Calculated properties

HSE06 run on Re on B's site in free-standing monolayer h-BN (remark: the spin is unsure; such sites, shapes and spins missed their lab check) finished: total spin magnetisation (q = -1) = 1 μ_B
r2SCAN on HSE06 geometries run on monoclinic hafnium oxide, Al on the Hf site, charge 0, spin 1/2, about C1 symmetry, nucleus: Al with 6 O at 1.85 to 2.10 Å, part of the defect, 2.1 Å from the atom with the most spin (remark: a lower, rearranged state exists) finished: ²⁷Al quadrupolar coupling constant = 5.63 MHz, site spin magnetisation (Voronoi-cell integration) = -0.008 electrons